AlSCl7 (space group Pc); r²SCAN+rVV10; shortest S–Cl distance 2.01 Å; shortest Al–Cl distance 2.13 Å
Zr3V2Ga3 (space group P63/mcm); r2SCAN meta-GGA; NN V–V separation 2.66 Å; shortest V–Ga distance 2.75 Å; shortest Zr–Ga distance 2.76 Å
Li1 Nd1 Sn1 (space group #186); r2SCAN meta-GGA; shortest Li–Sn distance 2.75 Å; shortest Li–Nd distance 3.21 Å
Pr3 Sn5 (space group #63); r2SCAN meta-GGA; NN Sn–Sn separation 3.03 Å; shortest Pr–Sn distance 3.20 Å